r²SCAN predicts that GaSb (gallium(III) antimonide) (F4̄3m, cubic) (in shear on (001) along [100], other stresses relaxed) has an ε_⊥ (normal to the slip plane) at shear strain γ = 1.4% of 0.0 %, an ε_⊥ (normal to the slip plane) at shear strain γ = 3.5% of 0.1 %, an ε_⊥ (normal to the slip plane) at shear strain γ = 7% of 0.5 %, an ε_⊥ (normal to the slip plane) at shear strain γ = 10.5% of 1.1 %, an ε_⊥ (normal to the slip plane) at shear strain γ = 14% of 1.8 % and an ε_⊥ (normal to the slip plane) at shear strain γ = 17.5% of 2.6 %. r²SCAN gives the bound B–vacancy pair, with the vacancy on the Nb site, in NbSi₂ (niobium disilicide) (P6₂22, hexagonal) (B next to 4 Si, including the vacancy's formation, B taken from α-rhombohedral B, removed Nb referred to the pure element) (remark: not checked against measurements) a solution energy E_sol excluding zero-point energy of 4.30 eV. r²SCAN+rVV10 gives the band of the N-H stretch of hydrogen-bonded NH2 bonded to Si (the higher in wavenumber of 2 such; one mode per cell) at the reacting site before the step N-Hf(NH2)(NMe2)2* + NH3 → N-Hf(NH2)2(NMe2)* + HNMe2 (earlier: Hf(NMe2)4 binds at N-H and loses NMe2 as HNMe2, then NH3 replaces the grafted group's NMe2 with NH2, releasing HNMe2) on β-Si₃N₄(0001) surface terminated with 6.0 NH₂ and 6.0 NH per nm² (1.5 nm² cell) an average bond length for the stretching mode of 1.011 Å, a k_∥ (Cartesian, interatomic, along the bond) of 41.5 eV/Å² and a H···N H-bond distance of 2.16 Å. r²SCAN+rVV10 predicts that an antiparallel two-layer stack with ZrSe₂ below, CdCl₂ above and atomic planes ordered AbC AcB from the bottom up (sites lettered from the bottom, anions in capitals, strained to a common lattice) (remark: not checked against measurements) has a vertical distance between the nearest atomic planes of adjacent layers of 3.077 Å, a ΔV (top vacuum − bottom vacuum) of 53.8 mV, an interlayer shear mode frequency in the rigid-layer approximation of 16.1 cm-1, an interlayer breathing frequency ω_LB in the rigid-layer model of 31.6 cm-1 and an electron transfer from the bottom layer to the top layer of -1.40 ×10¹² cm⁻². r²SCAN+rVV10 gives the band of the rock of CH3 bonded to N (the 4th highest in wavenumber of 4 such; 5 modes per cell) at the reacting site after the step SiMe2(NMe2)2 → SiMe2(NMe2)* + NMe2* on bare α-Al2O3(0001) (1.4 nm² cell) (remark: not checked against measurements; other bonds also changed, which the equation doesn't show; the product may have lower forms) an infrared intensity I_⊥ (per cell, field perpendicular to the surface plane) of 2.6 km/mol. r²SCAN predicts that an O atom (bonded to 3 Ga; 2.74 Å from the defect) at interstitial H (charge +1; as a hydroxyl; nearest metals Ga at 2.3 Å, Ga at 2.4 Å, Ga at 2.7 Å, Ga at 2.9 Å and Ga at 3.1 Å) in amorphous Ga-Zn-O with Ga:Zn = 5:1 (remark: such values missed their lab check; a learned potential made the glass) has a nuclear quadrupole coupling constant C_Q of ¹⁷O of 5.25 MHz and an asymmetry parameter of the nuclear quadrupole interaction of 0.39. HSE06 on r²SCAN geometries predicts that an O atom (bonded to 1 Ga and 2 Zn; 3.12 Å from the defect) at an O vacancy (charge 0; the missing O was bonded to 1 Ga and 2 Zn; nearest metals Ga at 1.5 Å, Zn at 1.6 Å, Zn at 1.7 Å, Zn at 3.5 Å and Zn at 3.6 Å) in amorphous Ga-Zn oxide (Ga:Zn = 1:1) (remark: such values missed their lab check; a learned potential made the glass) has a nuclear quadrupole coupling constant C_Q of ¹⁷O of 4.23 MHz. RPBE gives Ru substituting for Sc at the coincidence interface of Al3Sc(111) with Ru(0001) (one solute atom per 0.87 nm², matched at 3:13 surface cells, rotated by 16.1°, Ru strained by 2.7% and 2.7%) (remark: the same calculation in r2SCAN missed its lab check; an idealized interface, with no sites tried inside the Ru; the conductor would break within itself first) a Rice-Wang change in cleavage work per impurity atom (negative when embrittling), impurity left on the Al₃Sc side of the cleaved interface of 0.18 eV.